DFT results

When the (101) surface of CoGe2 in I4/mcm (7.5 Å film) is calculated with r2SCAN meta-GGA, the surface energy γ is 0.97 J/m^2.
We ran GGA-PBEsol on a neutral Po-on-Zn antisite in ZnPo in F-43m (32-atom cell, Po-rich) and found that its E_f is 2.29 eV.
When GeSbTe in Pnna, orthorhombic is calculated with r2SCAN meta-GGA, the m_h* (harmonic average over directions) is 0.701 m_0.
When the (100) surface of SrPdSi3 in I4mm (4.3 Å film) is calculated with HSEsol (remark: doubtful), the workfunction is 3.90 eV.
When a slab cut parallel to the (110) plane of BeGeN2 (about 7 Å thick (on the ordered crystal's own axes), with Cd for the outermost Be) is calculated with HSE06 hybrid DFT, the CBM depth below vacuum is 3.12 eV.
When a substitutional Se impurity at the P site (SeP) in LaTiPO in P4/nmm, tetragonal (1 in 8) is calculated with r²SCAN+SOC, the electronic DOS in a window of about ±0.4 eV centered on the Fermi energy is 0.459 states/eV per atom.
We ran GGA-PBEsol on a slab cut parallel to the (11-20) plane of CaGe2 (about 10 Å thick, with Ba for the outermost Ca) and found that its mean nearest-neighbor separation is 2.667 Å, its geometric thickness (center to center of the outermost atoms) is 9.225 Å and its substituent–host nearest-neighbor distance in the film is 3.141 Å.
When a sheet of HfPt2S2Se4 in C2/m (1 layer) is calculated with HISS+SOC, the valence band maximum below the vacuum level is 6.21 eV.
When a (001)-oriented BaNCOI surface in Pnma, orthorhombic (17.7 Å film) is calculated with WC, the valence band maximum below the vacuum level is 5.72 eV.
When LaYCu4Si4 in Cmmm, orthorhombic is calculated with HSE12s, the electronic DOS in a window of about ±0.4 eV centered on the Fermi energy is 0.203 states/eV per atom, the isotropic shear modulus μ (Hill approximation) is 77.83 GPa, the isotropic Young's modulus in the Voigt–Reuss–Hill (VRH) scheme is 188.6 GPa, the Γ-point frequency of the computational cell's topmost phonon branch is 431.9 1/cm, the VRH Poisson's ratio is 0.212 and the longitudinal sound velocity v_l (polycrystalline) is 5.976 km s⁻¹.
When Ca5Au4Ge in P4/mmm, tetragonal is calculated with SOGGA, the electronic DOS in a window of about ±0.2 eV centered on the Fermi energy is 0.574 states/eV per atom.
We ran rev-vdW-DF2 on an atomically thin sheet of CdCl2 in R-3m, rhombohedral (2 layers) and found that its valence band maximum below the vacuum level is 8.12 eV.
When Cu substituting for Rh in VRh2Ga in P4/mmm (1 in 16) is calculated with rev-vdW-DF2 (remark: doubtful: it includes the strain energy of another functional's geometry), the substitution energy E_sub is 1.05 eV.
When a substitutional Zn impurity at the In site (ZnIn) in Ag5In in R3m, rhombohedral (1 in 4) is calculated with HSE06 hybrid DFT (remark: doubtful), the electronic DOS in a window of about ±0.4 eV centered on the Fermi energy is 0.236 states/eV per atom.
We ran HSE06 hybrid DFT on a substitutional Cl impurity at the S site (ClS) (site 5 of 6) in Zn7S6Te in P1, triclinic (1 in 12) and found that its theoretical widest gap in the density of states around E_F is 1.703 eV and its theoretical energy separation between the highest filled and lowest empty states is 0.000 eV.
When a substitutional In impurity at the Si site (InSi) in Sn2GeSi in P-6m2, hexagonal (1 in 8) is calculated with HSE06 hybrid DFT, the electronic DOS in a window of about ±0.4 eV centered on the Fermi energy is 0.095 states/eV per atom.
We ran r²SCAN-L on a neutral In-site vacancy (VIn) (14-fold site) in Mg2Pd4In3 in P-3m1, trigonal (36-atom cell, from the pure elements) (remark: doubtful: it includes the strain energy of another functional's geometry) and found that its E_f is 0.26 eV.
When a (100)-oriented Ru2CuO6 surface in P42/mnm, tetragonal (9.0 Å film) is calculated with HSE06 hybrid DFT (remark: doubtful: it includes the strain energy of another functional's geometry), the surface energy γ is 0.92 J/m^2.
When a (10-10)-oriented Zr3Rh2AuAl3 surface in P-62m, hexagonal (6.3 Å film) is calculated with MS-B86bl (remark: doubtful: it includes the strain energy of another functional's geometry), the surface energy γ is 2.06 J/m^2.
When a (110)-oriented TiNbWAl surface in F-43m, cubic (11.2 Å film) is calculated with HSE06 hybrid DFT (remark: doubtful: it includes the strain energy of another functional's geometry), the surface energy γ is 2.44 J/m^2.
When an atomically thin sheet of ZrSnSSe3 in Pm, monoclinic (1 layer) is calculated with HSE06+D3, the theoretical minimum direct band gap is 1.766 eV.
When a (110)-oriented PdNiSb surface in F-43m, cubic (8.3 Å film) is calculated with HSE06 hybrid DFT (remark: doubtful: it includes the strain energy of another functional's geometry), the surface energy γ is 1.12 J/m^2.
When a (100)-oriented Rh3GeBi2 surface in Cmc21, orthorhombic (5.8 Å film) is calculated with r2SCAN meta-GGA, the mean nearest-neighbor separation is 2.526 Å, the film thickness measured between the outermost atomic centers is 4.104 Å and the min. internuclear distance is 2.447 Å.
We ran GGA-PBEsol on a substitutional Cu impurity at the Pt site (Cu_{Pt}) in V7Pt in Im-3m, cubic (1 in 4) and found that its electronic DOS in a window of about ±0.4 eV centered on the Fermi energy is 1.222 states/eV per atom.